## La3Y3ScSe8 (space group R-3m), neutral Sc-on-Se antisite (5-fold site), 30-atom cell
HSE06 hybrid DFT results
DOS within ~0.4 eV of EF: 0.429 states/eV per atom